First-principles data

Crystal	Case	Functional	Remark	Binding energy (positive if bound) relative to interstitial H 4.9 Å into the amorphous In2O3, Fermi level at the CBM of amorphous In2O3 [eV]
Sn_In with added H near the a-HfO2/a-In2O3 interface	a-In2O3 side of interface 1, d = 3.0 Å	hybrid DFT (HSE06)	one site in one model; not checked against measurements	-0.21